Calculated properties

Sr2FeTaO6 [Fm-3m], neutral O vacancy, 30-atom cell, from the pure elements by r2SCAN+rVV10 (remark: not the ground state; doubtful: the run may have ended in a false, metastable or unconverged electronic or spin state) => defect formation energy 5.14 eV